Q: What does GGA-PBEsol give for orthorhombic Ti$_3$Sn (Cmcm) (-3% biaxial strain parallel to (001))?
A: The calculated E$_g$ is 0.0 eV.

Task: estimate the HSE result for rhombohedral V$_6$AlSn (R$\bar{3}$).
Answer: calculated E$_g$ 0.0 eV

Q: What does HSE give for triclinic Hf$_4$NbVSe$_6$Te$_6$ (P1)?
A: The calculated E$_g$ is 0.0 eV.

Task: estimate the GGA-PBEsol result for triclinic Ag$_2$AlInSTe$_3$ (P1).
Answer: calculated E$_g$ 0.6 eV

Task: estimate the r2SCAN+D3(BJ) result for triclinic NbPtS$_2$TeSe (P1).
Answer: calculated E$_g$ 0.0 eV

Q: What does TM give for FeB-type TiSi (Pnma) (+6.75% shear strain between [001] and [010])?
A: The calculated E$_g$ is 0.0 eV.
In the lab, unstrained TiSi (Pnma) shows a band gap of 0 eV (metallic, no gap).

Task: estimate the WC result for tetragonal MgMnSe$_2$ (P$\bar{4}$m2).
Answer: calculated E$_g$ 0.7 eV

Task: estimate the r2SCAN+SOC result for ZrRu2Sn (Fm-3m).
Answer: calculated E$_g$ 0.0 eV

Task: estimate the WC result for trigonal BaCuSeO$_6$ (P312).
Answer: calculated E$_g$ 0.0 eV

Q: What does HSEsol give for trigonal Cd$_6$S$_2$SeTe$_3$ (P3m1)?
A: The calculated E$_g$ is 0.7 eV.

Task: estimate the r2SCANh result for C16H12Te2 (P21).
Answer: calculated E$_g$ 2.8 eV

Q: What does WC give for monoclinic Cs$_4$CdZnSn$_2$ (C2/m)?
A: The calculated E$_g$ is 0.4 eV.